| crystal | symmetry | case | theory | result |
|---|---|---|---|---|
| GeSi2C2Sn | #119 | - | r²SCAN | volume 15.4 Å³/atom |
| ScAl | #166 | +4.5% biaxial strain in the (111) plane | r²SCAN | density of states within about 0.4 eV of the Fermi level 0.521 states/eV per atom |
| PbSnS2 (10-10) surface | #166 | t_film = 7.1 Å | PBE | ionization energy 4.78 eV |
| NbMoCN | P3m1 | neutral Nb-on-Mo antisite, 36-atom cell | optB86b-vdW | density of states within about 0.4 eV of the Fermi level 0.343 states/eV per atom |
| TiO2-II | Pbcn | F substituting for O, 1 in 16 | PBE | net spin moment of the cell 0.998 μB; largest spin moment on one atom 0.276 μB |
| B1 ZrC (001) surface | - | t_film = 9.4 Å | PBE | mean distance to the nearest neighbour 2.303 Å; distance between the film's outermost nuclei 7.044 Å; shortest distance between two atoms 2.254 Å |
| Ba6GaBiO2 | #123 | - | SevenNet-l3i5 (machine-learned potential) | elastic constant C44 12.07 GPa; Poisson's ratio (Hill average) 0.313; longitudinal speed of sound in a polycrystal 2.886 km/s; transverse speed of sound in a polycrystal 1.504 km/s; elastic Debye temperature 154.7 K |
| AgSn2 (111) surface | #225 | t_film = 15.7 Å | optB86b-vdW | work function 4.30 eV |